Ag$_2$NaRbSe$_2$ (P$\bar{3}$m1)
functional: r2SCAN
m$_e$*: 0.08 m₀

SrGeSSe (P4/mmm)
functional: TASK
direction-averaged hole mass m$_h$ (harmonic mean): 0.123 m₀

TiCu$_4$Te$_4$ (I$\bar{4}$2m), +0.75% uniaxial strain along [110]
functional: HSE06
computed band gap: 1.57 eV

Ga$_3$AgBa (I4mm)
functional: MS1
mean atomic volume: 23.0 Å^3/atom

Th3P4-type Hf$_3$N$_4$, -3% uniaxial strain along [110]
functional: r2SCAN
wavenumber of the lowest-lying optical phonon at the Brillouin zone centre (negative if imaginary): 91.93 cm⁻¹

La2SbO2 (I4/mmm)
functional: SevenNet-l3i5 (machine-learned potential)
remark: without LO-TO splitting
highest optical phonon frequency at Γ: 419 cm⁻¹

SrMgAsBr (P4/nmm)
functional: r2SCAN
direction-averaged hole mass m$_h$ (harmonic mean): 1.059 m₀

Pb4 S1 Se1 Te2 (R-3m, rhombohedral)
functional: v2-sregTM
m$_e$*: 0.15 m₀